First-principles data

compound  system  method  remark  kinetic energy of the departing fragment along the normal (at 82.23 fs) [eV]  kinetic energy of the departing fragment along the normal (at 100.23 fs) [eV]  kinetic energy of the departing fragment along the normal (at 121.23 fs) [eV]  kinetic energy of the departing fragment along the normal (at 143.43 fs) [eV]  kinetic energy of the departing fragment along the normal (at 172.35 fs) [eV]  kinetic energy of the departing fragment along the normal (at 205.35 fs) [eV]
rearranged form of amorphous InGaZnO4 with OH  recoil ejection of Ga(OH) from the surface, kick along the outward normal to the group Ga(OH) as a whole, which has 3 Ga-O bonds to the surface and whose Ga lies 2.48 Å below the highest atom, 1.16 nm² cell at 0 K, one trajectory after a recoil of 16.61 eV, the departing fragment being the kicked atoms with any ligands that hung on them, less any that have broken away  r²SCAN molecular dynamics  may be off, as the trajectory didn't conserve energy well; a learned potential made the glass  3.78  2.92  2.52  1.71  1.01  0.66